Task: estimate the M06-SX result for hexagonal silver indium antimonide (Ag₆InSb) [#187].
Answer: calculated E_g 0.00 eV